Simulation summary

compound	space group	method	length of lattice vector a [Å]	unit-cell parameter c [Å]	density ρ [g cm⁻³]	nearest-neighbor distance averaged over all atoms [Å]	shortest nearest-neighbor distance [Å]
Mg3IrGa3Ge2	P-62m	r²SCAN	6.766	3.966	6.542	2.625	2.580